First-principles data

DFT (r2SCAN) run on Zr segregated at the Σ5 (210)[001] symmetric tilt grain boundary in fcc Cu, substituting for Cu 2.6 Å from the boundary plane, one solute atom per 0.86 nm² (remark: this method missed its lab check) finished: E_seg vs. substitutional solute in bulk Cu (E_seg < 0: segregation favored) = -0.31 eV
r2SCAN+rVV10 run on pseudomorphic Co on monolayer h-BN finished: lattice mismatch strain with respect to the film's own hcp (0001) (positive for a film in tension) = 1.4 %
r2SCAN+rVV10 run on wurtzite ZnO alloyed with Li and In at 16.7% and 16.7% of the cation sites, respectively, stress-free, one quasi-random Zn32Li8In8O48 cell finished: cell volume divided by the number of cation sites = 23.95 Å^3, unit-cell c/a ratio = 1.560, average internal parameter u = 0.3900
DFT (PBEsol) run on Ba-doped SrTiO3 perovskite (4 Ba replacing Sr per 8 f.u.), one quasi-random cell, (001) film at +2% biaxial strain, space group Ama2, pseudocubic axes a ≤ b (remark: the same calculation in r2SCAN+rVV10 missed its lab check; for one orientation of the dopants; the cell is polar, so this may be a frozen ferroelectric's response; r2SCAN+rVV10 missed a lab check of how strain shifts anatase's soft mode; omits the quantum motion that keeps real SrTiO3 non-polar) finished: a-axis soft-mode frequency = 135 1/cm, soft-mode frequency (E ∥ b) = 135 1/cm, frequency of the soft mode polarized along c = 138 1/cm, relative weight of the soft mode in the phonon part of the permittivity (E ∥ a) = 0.21, relative weight of the soft mode in the phonon part of the permittivity (E ∥ b) = 0.21, soft-mode fraction of the ionic dielectric constant along c = 0.41
DFT (r2SCAN) run on sinoite (Si2N2O), Sb(Si) center, in its lowest form at each charge (remark: the supercell may bias an open shell's anisotropy; not checked against measurements) finished: lowest eigenvalue of the elastic dipole tensor in charge state 0 (positive for lattice expansion) = 2.9 eV, intermediate principal elastic dipole component, charge 0 (sign convention: positive = expansive) = 8.5 eV, elastic dipole tensor, max. principal value (q = 0, > 0 for expansion) = 18.8 eV
optB86b-vdW on r2SCAN geometries run on TiTaN2 [I41/amd, No. 141], W(i) center, an ordered alloy (remark: not checked against measurements) finished: impurity formation energy of W with μ_W = E_bulk(W) = 9.42 eV
ωB97X-D3(BJ) run on gaseous MoO(NH2)2⁻, doublet, anion of: diamidooxomolybdenum finished: ZPE correction = 1.363 eV, lowest harmonic vibrational frequency = 75 1/cm, highest harmonic vibrational frequency = 3638 1/cm
HSE06//r2SCAN+rVV10 run on Si0.5Ge0.5(100), with OH on each dimer's Si and H on its Ge, on alternate sides of the row, after replacing 2.4 OH per nm² by F, 1.23 nm² cell (remark: one random arrangement of the alloy; r2SCAN+rVV10 missed its lab check on level shifts) finished: shift of the vacuum level from the unmodified surface, relative to the potential deep in the slab = 0.70 eV
DFT (PBEsol) run on MnP-type NiSi(010) / 4 atomic planes of bcc Ta(110) / bcc W(110) junction, listed from the bottom up, matched at 3:11:12 surface cells, strained by up to 0.9%, each crystal's close-packed rows turned from the last one's by 7° then 29° (remark: the same calculation in r2SCAN missed its lab check; an idealized interface; a lower structure may exist) finished: work of adhesion (between the lower NiSi and the Ta) = 4.31 J/m², work of adhesion between the Ta and the upper W = 5.16 J/m²
r2SCAN with half a core hole run on a-InGaZnO (In:Ga:Zn = 1:3:6), O atom (neighbours Ga at 1.83 Å (which has 3 O), Zn at 2.04 Å (4 O), Zn at 2.12 Å (4 O), Zn at 2.21 Å (3 O); 2.49 Å from the defect) at an O vacancy (charge 0; the missing O was bonded to 1 Ga and 3 Zn; nearest metals Zn at 1.4 Å, Zn at 1.6 Å, Zn at 2.0 Å, Ga at 2.5 Å and Zn at 2.9 Å), 1 eV broadening, energy scale calibrated to ZnO's measured peak (remark: such values missed their lab check; a learned potential made the glass) finished: O K-edge absorption onset at a cross section of 0.25 Mb = 531.43 eV, spectral centroid Ec of the oxygen K-edge absorption in the range 528 to 548 eV = 538.60 eV, O K-edge XAS peak position (1st of 4 peaks) = 533.7 eV, position of the 2nd of 4 oxygen K-edge absorption peaks = 536.9 eV, oxygen K-edge NEXAFS peak position (3rd peak out of 4) = 539.5 eV, oxygen K-edge absorption peak energy (4th of 4 peaks) = 545.1 eV
r2SCAN+rVV10 run on H-covered 4H-SiC(0001), reaction SiH3(g) + H* → SiH4(g) (abstraction by a radical) at a surface Si atom, 0.98 nm² cell finished: ΔE_ZPE of the intrinsic activation barrier (adsorbed state → TS) = -0.10 eV, zero-point energy correction to the transition-state energy relative to the separated reactants = -0.08 eV, ZPE shift of the initial-state adsorption energy (before reaction) = 0.01 eV, zero-point correction to ΔE_rxn, from the separated reactants to the separated products = 0.03 eV
ωB97X-D3(BJ) run on transition state of the gas-phase ligand exchange SiH3N(CH3)2 + Zn(C2H5)2 → SiH3CH2CH3 + Zn(N(CH3)2)(C2H5), singlet path finished: imaginary-mode wavenumber (magnitude) = 253 1/cm, additional inter-reactant Si–Zn bond distance = 2.59 angstrom, MBO of the extra Si–Zn bond between the two reactants = 0.20, sum of Hirshfeld atomic charges Σq over the fragment from reactant 1 = -0.10 e
HSE06 ΔSCF on r2SCAN+rVV10 geometries run on hydroxylated monoclinic HfO2(-111), with 2.3 terminal OH and 2.3 bridging OH per nm², surface Hf atom (bonded to 6 O, and to N of the adsorbate; 1.7 Å below the adsorbate-free surface's top heavy atom) beside the adsorbed product of the step O-Hf(NEtMe)3* + H2O → O-Hf(NEtMe)2(OH)* + HNEtMe (earlier: Hf(NEtMe)4 binds at O-H and loses NEtMe as HNEtMe), coverage 0.76 per nm² (remark: its lab check passed, but had no case like this; the product may have lower forms; less sure for a transition metal in a compound) finished: XPS chemical shift of Hf 4f7/2 from the substrate component = 0.10 eV
LAK on r2SCAN geometries run on low-density amorphous structure of InGaZnO4 at 5.53 grams per cubic centimetre, O atom (bonded to 1 In and 2 Ga; 2.86 Å from the defect) at an O vacancy holding one H (charge -1; as H on metal; the missing O was bonded to 3 In and 1 Ga; nearest metals Zn at 1.4 Å, In at 1.8 Å, In at 2.3 Å, Ga at 3.0 Å and Ga at 3.5 Å) (remark: such values missed their lab check; a learned potential made the glass; metals trap two of the electrons, and in HSE06 such forms are almost never as stable as charge +1; includes a lasting rearrangement of the glass) finished: electric quadrupole coupling constant C_Q of the O-17 nucleus = 3.49 MHz
B3LYP-D4/C-PCM run on the first transition state in the aqueous cleavage of the Si-O bond of Si(OH)-O at a bridgehead of the cage Si(OSiH2O)3SiH (a cluster model of SiO2) by OH⁻, 3 further explicit waters, etchant at 1 mol/L, associative path; at this point: Si-O forms and 2 H transfers finished: interatomic distance r(Si-O) for the bond to the departing group = 1.701 angstrom, abs(ν_imag) = 379 1/cm, forming Si–O bond distance = 2.212 angstrom, attack angle relative to the bond to the leaving group = 179 °
r2SCAN+rVV10 run on wurtzite Al0.67Sc0.33N with La on 12.5% of the cation sites, stress-free, one quasi-random Al26Sc16La6N48 cell finished: static dielectric constant in the c-plane, strain-clamped = 12.07, static dielectric tensor component ε33 at fixed strain = 15.83
RPBE//rev-vdW-DF2 run on reaction cyclo[C(CH(CH)(CH2))CCHC(CH3)(O)CCH]* → CH3C(O)CCHC(CCH)CH(CH)CH2* on Ru(10-15) (remark: not checked against measurements) finished: ΔrE for separately adsorbed species = -0.72 eV
r2SCAN ΔSCF on HSE06 geometries run on SiO2 on (001) silicon (model 2), Si atom (bonded to 1 H at 1.50 Å, 1 O at 1.74 Å and 3 Si at 2.39 to 2.50 Å; bonded to the added H; 0.8 Å into the Si from the interface) at interstitial H (charge -1; at the interface) in a stack (remark: atoms' shifts narrowly missed their lab check; one small model of the interface; the frozen core made Si's shifts 12% too large in test molecules) finished: ΔBE(Si 2p) vs. the interior mean of defect-free Si = 0.17 eV
DFT (PBEsol) run on S substituting for Si at the metastable form of the coincidence interface of C54 TiSi2(001) with N-terminated wurtzite AlN(000-1), one solute atom per 0.79 nm², matched at 4:9 surface cells, rotated by 0.1°, AlN strained by 2.5% and 1.9%, with a the shortest axis and c the longest (remark: the same calculation in r2SCAN missed its lab check; an idealized interface, with no sites tried inside the AlN; the clean interface may be only metastable; the conductor would break within itself first) finished: Rice-Wang change in work of separation per solute atom, solute on the TiSi2 fracture surface (negative if embrittling) = -1.57 eV
HSE06 on r2SCAN geometries run on a-InGaZnO (In:Ga:Zn = 2:1:3), Ga atom (bonded to 4 O; 3.54 Å from the defect) at an O vacancy holding one H (charge +1; as H on metal; the missing O was bonded to 2 In, 1 Ga and 1 Zn; nearest metals In at 2.1 Å, In at 2.3 Å, Ga at 2.3 Å, Zn at 3.0 Å and Zn at 3.4 Å) (remark: such values missed their lab check; a learned potential made the glass; the sign means little, as η is near 1) finished: gallium-71 quadrupolar coupling C_Q = 14.3 MHz
LC-ωPBE-D3(BJ)/SMD//B3LYP-D4 with no outer waters run on the aqueous conversion of [TaO(C2H4NO2)2(OH)(H2O)] (distorted pentagonal bipyramidal, singlet, ligand bound by 2 amine N and 2 carboxyl O) to [TaO(C2H4NO2)2(OH)] (octahedral, singlet, ligand bound by 2 amine N and 2 carboxyl O), balanced by liquid water; ligand, in any protonation state: glycinate (remark: not checked against measurements) finished: ΔG°(25 °C) = 9.2 kJ mol⁻¹
HISS + one-dimensional multiphonon theory with HSE06 coupling run on Si, H(i) center, net spin 1 μB at charge 0 and 0 μB at charge -1, in a metastable form at charge 0 (remark: one charge is never the lowest (negative U); other routes probably dominate; such values missed their lab check badly, and real capture can be far faster) finished: electron capture cross-section σn at 300 K via direct multiphonon emission, defect charge q = 0 before capture = 6.3e-20 cm²
PBEsol ΔSCF on r2SCAN geometries run on MgO, P(O) center, charge -1, atom: O with 6 Mg at 2.04 to 2.19 Å, 3.1 Å from the defect (remark: such values missed their lab check) finished: ΔBE(O 1s) vs. defect-free bulk = -0.68 eV
DFT (PBEsol) run on P21/c monoclinic phase of Hf0.5Zr0.5O2 with Ga dopants at 6.25% of cation sites and charge-neutralizing O vacancies at 1.56% of sites, clamped to the polar phase's (111) plane at -2% biaxial strain, in its own lowest orientation, one quasi-random Hf15Zr15Ga2O63 cell (remark: not checked against measurements; the monoclinic phase is strongly distorted) finished: calculated energy band gap (counting any defect levels) = 3.9 eV